Calculated properties

We ran ωB97M-V/SMD//B3LYP-D4 on the third intermediate in the aqueous cleavage of the Si-N bond of Si(OSiH3)(NH2)2-NHSiH3 (a cluster model of silicon oxynitride) by HF with HCl (3 further explicit waters, etchant at 1 mol/L, its parts already together, associative path; at this point: adduct) and found that its Wiberg bond order (WBO) of the silicon–nitrogen bond to the leaving group is 0.48, its q_IAO(central Si) is 1.81 e, its IAO-derived partial atomic charge on the N being displaced is -0.94 e and its Si–F Wiberg index for the newly created bond is 0.51.

We ran harmonic transition-state theory on optB88-vdW//rev-vdW-DF2 on Cu(CH3C(CH2)CH3)(ads) → Cu(ads) + CH3C(CH2)CH3(ads) on θ-CuAl2(101) (Al/Cu-terminated) (remark: the same calculation in rev-vdW-DF2 missed its lab check on barriers) and found that its log10 of the forward rate constant in s⁻¹ at 200 °C is 6.9, its log10 of the forward rate constant in s⁻¹ at 300 °C is 7.8, its log10 of the forward rate constant in s⁻¹ at 400 °C is 8.4 and its log10 of the backward rate constant in site⁻¹ s⁻¹ at 300 °C and unit coverages is 8.5.

We ran r2SCAN molecular dynamics on the Sb knock-on in Sb2Te3 (antimony tritelluride) (tetradymite structure, PKA bonded to 6 Te, 140-atom supercell at 0 K, r2SCAN+rVV10 lattice, recoil along [-0.49 -0.51 1 -0.26], 24° from the nearest bond direction, impact parameter 1.3 Å with the Te atom 2.9 Å ahead, single trajectory at 13.1 eV recoil energy) and found that its primary knock-on atom (PKA) kinetic energy Ek at a simulation time of 78.09 fs is 0.87 eV, its primary knock-on atom (PKA) kinetic energy Ek at a simulation time of 113.96 fs is 0.22 eV, its primary knock-on atom (PKA) kinetic energy Ek at a simulation time of 172.74 fs is 0.17 eV, its primary knock-on atom (PKA) kinetic energy Ek at a simulation time of 261.74 fs is 0.04 eV, its primary knock-on atom (PKA) kinetic energy Ek at a simulation time of 389.24 fs is 0.28 eV and its primary knock-on atom (PKA) kinetic energy Ek at a simulation time of 576.74 fs is 0.41 eV.

We ran r2SCAN+rVV10 on Sr,Ta-codoped polar orthorhombic Hf0.5Zr0.5O2 (Pca2₁) with 3.12% Sr and 6.25% Ta on the cation sites (no applied stress, one quasirandom Zr15Hf14Ta2SrO64 supercell, lowest-energy route found for polarity inversion of 32 f.u., path unconstrained) (remark: not checked against measurements) and found that its polarization switching barrier is 47.7 meV per formula unit.

When a Zn atom (with a share of the trapped electrons; neighbours O at 1.99, 2.15 and 2.16 Å; nearest metal Zn at 2.76 Å; 1.79 Å from the defect) at an O vacancy (charge 0; the missing O was bonded to 4 Zn; nearest metals Zn at 1.5 Å, Zn at 1.8 Å, Zn at 1.9 Å, Zn at 2.5 Å and Zn at 3.3 Å) in Ga-Zn-O in the amorphous phase (Ga:Zn at. ratio 1:5) is calculated with LAK ΔSCF on r2SCAN geometries (remark: not checked against measurements; a learned potential made the glass), the Zn 2p core-level shift (CLS) from the mean Zn binding energy in the pristine film is 0.51 eV.

When W_Hf–V_O in HfZrO4 (HZO) (Pc) (polar orthorhombic phase, Hf and Zr in alternate (001) planes, charge 0, spin 1, on the O site with 2 Hf and 2 Zr at a mean 2.19 Å, about C1 symmetry, nucleus: Zr with 7 O at 2.04 to 2.29 Å, 3.46 Å from the atom with the most spin) is calculated with HSE06 hybrid DFT, the Voronoi spin population of the atom is 0.005 electrons, the l = 0 projected spin population in the atom's PAW sphere is 0.002 electrons and the d contribution to the site's PAW-sphere spin magnetisation is 0.003 electrons.

We ran r2SCAN meta-GGA on an ordered alloy with S substituting for 1 of 16 W atoms in W (tungsten) (Im-3m) (charge-neutral W15S cell with P4mm symmetry, under [100] uniaxial tensile stress, remaining stresses zero) (remark: the cell distorts with no load, and only one orientation of that was followed) and found that its transverse strain perpendicular to the loading direction and to [010] at 11.2% tensile strain is -3.0 %, its transverse strain perpendicular to the loading direction and to [010] at 12.5% tensile strain is -3.4 %, its transverse strain perpendicular to the loading direction and to [010] at 15% tensile strain is -4.2 %, its transverse strain perpendicular to the loading direction and to [010] at 17.5% tensile strain is -4.9 % and its transverse strain perpendicular to the loading direction and to [010] at 20% tensile strain is -5.7 %.

We ran r2SCAN+rVV10 on the etch step (*N)3SiF + HF(g) + HF(g) → (*N)2SiF2 + *NH + HF(g) (HF breaking the Si-N back bond, with a second HF as the proton's relay) on NH2/NH-terminated a-Si3N4 (4.3 NH2 nm⁻², 4.3 NH nm⁻²) (Si site, starting coordination 1 F (1.60 Å) + 3 N (1.73, 1.76, 1.78 Å), rupture of the 1.78 Å bond, lateral cell area 1.16 nm²) (remark: its edge-sharing tetrahedra may be unusually reactive; one patch of a glass that a learned potential made; one site of one small amorphous model; the surface is metastable, as it has a lower form) and found that its product Si-F bond length (new bond) is 1.60 Å and its product N-H bond length (new bond) is 1.01 Å.